Formula; Space group; Case; Functional; Result
AlAuLu; #189; neutral Al vacancy (VAl); r2SCAN meta-GGA; change of the net moment by a vacancy 0.00 μB
Ga4Y2La; #71; -; r2SCAN meta-GGA; "shear modulus 53 GPa; Young's modulus 128 GPa"
Rh3Pd2; R-3m; -; r2SCAN+rVV10; magnetic moment 0.0 μB per atom
aurivilliusite (Hg2OI); -; -; r2SCAN meta-GGA; magnetic moment 0.0 μB per atom